r2SCAN predicts that substitutional Fe on the Si site at the 90° Shockley partial dislocation in silicon (Fd-3m, no. 227) (Burgers vector 1/6⟨112⟩, line along ⟨110⟩, glide plane (111), core structure: glide set, with the single-period reconstruction, one defect per 15.4 Å of line) (remark: this method missed its lab check) has a dislocation binding energy with the Fermi level at the middle of the band gap, positive if attractive, defect charge -1 in the bulk and 0 at the dislocation core of 1.36 eV, a defect–dislocation interaction energy at defect charge q = 0, with attraction counted as positive of 1.41 eV and a defect–dislocation interaction energy at defect charge q = -1, with attraction counted as positive of 1.28 eV. PBE0-D3(BJ)//ωB97X-D3(BJ) predicts that the gas-phase dissociative ionization e⁻ + ReO2(NMe2) → ReO2 + NMe2⁺ (rearranged) + 2 e⁻ (remark: not checked against measurements) has a thermochemical threshold at 0 K of 10.21 eV. r2SCAN+rVV10 gives a 2-atom cluster of niobium on an α-cristobalite SiO<sub>2</sub>(101) slab terminated with 4.9 single silanols nm⁻² (lowest in energy among the heaped or upright isomers) a d<sub>min</sub>(Nb-Nb) in the cluster of 2.13 Å, a shortest bond length to surface H of 2.24 Å, a net atomic charge summed over the cluster, Bader method of 0.40 e, a total Hirshfeld spin moment of the cluster of 0.2 Bohr magnetons and an E<sub>adh</sub>, frozen free-cluster reference (positive = bound) of 1.57 eV. r2SCAN+rVV10 predicts that one Ca atom on free-standing monolayer 1H-WSe2 with O in place of one Se of the upper face (where it lands from below) has an atoms-in-molecules (AIM) charge on Ca of 0.99 e and a minimum Ca–Se separation of 2.89 Å. HISS gives Sc on Al's site next to interstitial H in wurtzite AlN (P63mc) (net spin 0 μB at charge +1 and 1 μB at charge 0, in a metastable form at charge +1) (remark: one charge is never the lowest (negative U); this method missed its lab check) a (+/0) defect level above the top of the valence band of 4.42 eV and a (+/0) defect level below the bottom of the conduction band of 2.20 eV. RPBE on rescaled r2SCAN geometries predicts that a freestanding 1.75 nm (0001) film of tantalum disilicide (P6<sub>2</sub>22, no. 180) (8-monolayer film, J ∥ [11-20], 300 K) (remark: not checked against measurements) has a ballistic conductance per unit width of 11.1 G₀/nm, an area-normalized ballistic conductance of 0.485 ×10¹⁵ S/m², a ballistic conductance per area normalized to the bulk value of 1.31 and a ratio of electrical conductivity to that of the bulk for a common constant relaxation time of 0.999. ωB97M-V/SMD//B3LYP-D4 predicts that H<sub>3</sub>O⁺-assisted Si–O bond scission by HF in the tin silicate cluster SiF<sub>3</sub>-OSn(OH)<sub>3</sub> in water (associative mechanism, 3 additional explicit waters, preformed etchant complex at 1 mol/L) (remark: this method missed its lab check; the change with temperature is unreliable; the metal has fewer neighbors than in many solids, so may react far more easily than its film; the metal may hold too few waters; forms with a further bridge, which can be much lower, were left out) has an overall free-energy barrier ΔG‡ (80 °C, largest climb from the reactants or any earlier minimum) of 30.6 kJ mol⁻¹ and a base-10 logarithm of the per-bond Eyring rate in s⁻¹ at 80 °C and a pre-associated etchant concentration of 1 mol L⁻¹ of 8.3. PBE0-D3(BJ)//ωB97X-D3(BJ) gives the gas-phase dissociative electron attachment e⁻ + GaMe2(hmds) → GaMe2⁻ + hmds (hmds: bis(trimethylsilyl)amido) (remark: not checked against measurements) a thermochemical threshold at 0 K of 3.12 eV. PBE0-D3(BJ)/SMD//B3LYP-D4 gives the breaking of the Si–N bond by an aqueous H<sub>2</sub>PO<sub>4</sub>⁻ ion in a Si(OSiH<sub>3</sub>)<sub>3</sub>-NHSiH<sub>3</sub> cluster representing silicon oxynitride (with 3 extra explicit water molecules and 1 M etchant, via an associative route) (remark: this method missed its lab check; the change with temperature is unreliable; ωB97M-V's Si-N barriers are far below those from measured etch rates) a log₁₀(k<sub>TST</sub>/s⁻¹) per bond (80 °C, [etchant] = 1 M) of 2.2 and a log₁₀(k<sub>TST</sub>/s⁻¹) per bond (160 °C, [etchant] = 1 M) of 2.0. r2SCAN predicts that Si on Zr's site next to Sr on Zr's site in monoclinic ZrO2 (P21/c) (charge -2, C1 symmetry) (remark: the structure may be metastable in r2SCAN) has an average Si–O bond length over 4 bonds to the defect Si of 1.643 Å and a total spin magnetic moment of 0 Bohr magnetons. r2SCAN gives an In atom (bonded to 5 O; 3.81 Å from the defect) at an O vacancy (charge +2; the missing O was bonded to 3 In and 1 Zn; nearest metals In at 2.2 Å, In at 2.3 Å, Zn at 2.7 Å, In at 2.7 Å and In at 3.4 Å) in amorphous In-Zn oxide (In:Zn = 5:1) (remark: such values missed their lab check, which had only other elements; a learned potential made the glass; the sign means little, as η is near 1) a nuclear quadrupole interaction constant C_Q(¹¹⁵In) of 175 MHz and a η (EFG) of 0.93. HSE06 on r2SCAN+rVV10 geometries gives a vacancy of O at the head-to-tail 90° domain wall on (011) in polar orthorhombic (Pca21) HfO2 (a twin that exchanges b and c, by the operation (a,c,b), charge 0, defect at (0.25, 0.75, 0.25) of the non-polar parent's cell, O site 3-fold in one domain and 4-fold in the other, one defect per 74 Å² of wall, wall moving with oxygen staying in its cation tetrahedron) (remark: not checked against measurements; the wall slides freely from some places) a highest overall energy barrier for domain-wall motion past the defect in the easier direction of 0.304 eV and a largest overall uphill energy for the domain wall to get past the defect, harder of the two directions of 0.560 eV. harmonic transition-state theory on r2SCAN+rVV10//rev-vdW-DF2 predicts that the surface reaction SiH<sub>2</sub>Cl<sub>2</sub>* → SiH<sub>2</sub>Cl* + Cl* over IrSi(011), Si-terminated, axes b < a < c, with a preadsorbed F density of 5.1 per nm² (slab cell with a surface area of 1.57 nm²) (remark: the same calculation in rev-vdW-DF2 missed its lab check on clean surfaces' barriers; it may split as it lands; only an estimate, as no saddle converged) has a log10 of the rate constant of the forward reaction in s⁻¹ at 200 °C of 4.7, a log10 of the rate constant of the forward reaction in s⁻¹ at 300 °C of 6.0 and a log10 of the rate constant of the forward reaction in s⁻¹ at 400 °C of 7.0. harmonic transition-state theory on r2SCAN+rVV10//rev-vdW-DF2 gives the dissociation of adsorbed SiH<sub>3</sub>Br into adsorbed SiH<sub>3</sub> and Br on Si/Ti-terminated C54 TiSi<sub>2</sub>(131) (a < b < c setting) (remark: the same calculation in rev-vdW-DF2 missed its lab check on barriers; the saddle has no imaginary mode on a rigid slab; it probably has a faster way to split; the saddle is mainly another motion than the bond's breaking) a log10 of the rate constant of the forward reaction in s⁻¹ at 200 °C of 6.8, a log10 of the rate constant of the forward reaction in s⁻¹ at 300 °C of 7.9, a log10 of the rate constant of the forward reaction in s⁻¹ at 400 °C of 8.6, a log10(k<sub>rev</sub>/s⁻¹) at 300 °C, per site at unit coverages of -3.1 and a base-10 logarithm of the reactive sticking coefficient at 300 °C of 0.0. DD-RSH-CAM predicts that W on La's site in rhombohedral LaAlO3 (R-3c) has a q<sub>max</sub> (stable charge states) of 3 e and a minimum stable charge state of -2 e. HSE06 on r2SCAN geometries predicts that an O atom (bonded to 4 In; 3.96 Å from the defect) at interstitial H (charge -1; as a hydroxyl; nearest metals In at 2.5 Å, In at 2.5 Å, In at 2.6 Å, In at 2.8 Å and In at 3.2 Å) in amorphous indium gallium oxide with an atomic In:Ga ratio of 3:1 (remark: such values missed their lab check; a learned potential made the glass; metals trap two of the electrons, and in HSE06 such forms are almost never as stable as charge +1; includes a lasting rearrangement of the glass) has a ¹⁷O C_Q of -2.26 MHz.